DFT results

Within DFT-HSE06, rhombohedral barium tungsten oxide Ba₃W₂O₉ in No. 166 (under 1.5 GPa pressure) is found to have a ΔV/V of -1.386 %.
In4Al3P5Bi2 in R3m was studied in DFT-r2SCAN, where its ρ_calc equals 6.137 g/cm^3, its average nearest-neighbor distance ⟨d_NN⟩ equals 2.670 Å, its unit-cell edge length a equals 3.791 Å, its c-axis lattice parameter equals 72.60 Å and its average distance from the Al site to the atoms in its nearest-neighbour shell equals 2.576 Å.
C6H6O7 in P212121 (at 1 GPa) was studied in HSE06+D3(BJ), where its computed E_g equals 6.23 eV.
tetragonal Pt₂NiAl₃ intermetallic in No. 115 (under 12 GPa pressure) was studied in LAK, where its average DOS within approximately ±0.2 eV of the Fermi level equals 0.449 states/eV per atom.
Within mTASK, tetragonal ordered Sc₀.₂Al₀.₄Ga₀.₄N in No. 119 (+0.5% (001) biaxial strain) is found to have a computed min. direct gap of 3.795 eV.
Within rev-vdW-DF2, monoclinic indium gallium aluminum telluride InGaAlTe₃ in No. 8 (+2.4% biaxial (001) strain at constant perpendicular cell length) is found to have an electron effective mass m* of 0.22 m0.
tetragonal Pb₄MnSe₂Te₃ in No. 107 was studied in PET-OMat-S (machine-learned potential) (remark: not the ground state), where its cell volume per atom equals 31.5 Å³ per atom.
Within DFT-PBEsol, monoclinic Ga₅N₃As₂ in No. 5 (remark: doubtful) is found to have a hole effective mass (harmonic mean over directions) of 0.149 m0.
trigonal ordered In₀.₂₅Ga₀.₇₅Sb₀.₅As₀.₅ in No. 156 (ε_[11̄00] = +1.2%, uniaxial) was studied in DFT-PBEsol, where its computed E_g equals 0.00 eV.
monoclinic tungsten hafnium telluride WHfTe₄ in No. 8 was studied in r2SCAN+rVV10, where its formation energy per atom equals -0.36 eV/atom.
Within MGGAC, monoclinic bismuth chromium bromide BiCrBr₆ in No. 5 is found to have a maximum spin magnetic moment on a single atom of 3.005 μB.
UCd2O5 in C2/c (+2% biaxial strain in the (001) plane) was studied in DFT-r2SCAN (remark: doubtful: two programs disagree under PBEsol), where its lattice constant b equals 5.476 Å and its distance from Cd to its farthest first-shell neighbor equals 2.446 Å.